short-circuited SrRuO3/PbTiO3/SrRuO3 (001) capacitor with a tetragonal P4mm film and SrO-terminated electrodes, 17 cation planes thick, ending in TiO2, cubic perovskite SrRuO3 strained to fit the film, abrupt single-domain model, with Nb in place of all the outermost cations at its top interface, polarized away from the top interface, reached by spontaneous reversal from the opposite polarity, planes counted from the interface that the polarization points away from by r2SCAN+rVV10 (remark: not checked against measurements) => layer-resolved density of states at EF for cation layer 13 0.34 per eV per cation, layer-resolved density of states at EF for cation layer 14 0.0048 per eV per cation, layer-resolved density of states at EF for cation layer 15 0.51 per eV per cation, layer-resolved density of states at EF for cation layer 16 0.0062 per eV per cation, layer-resolved density of states at EF for cation layer 17 0.42 per eV per cation
a shorted capacitor of tetragonal (P4mm) PbZr0.5Ti0.5O3 (001) between SrO-ended SrVO3(001) electrodes, 17 cation planes thick, ending in (Zr,Ti)O2, ordered alloy, cubic perovskite SrVO3 strained to fit the film, abrupt single-domain model, planes counted from the interface that the polarization points away from by r2SCAN+rVV10 (remark: not checked against measurements) => layer-resolved density of states at EF for cation layer 13 0.0012 per eV per cation, layer-resolved density of states at EF for cation layer 14 0.0049 per eV per cation, layer-resolved density of states at EF for cation layer 15 0.16 per eV per cation, layer-resolved density of states at EF for cation layer 16 0.012 per eV per cation, layer-resolved density of states at EF for cation layer 17 0.32 per eV per cation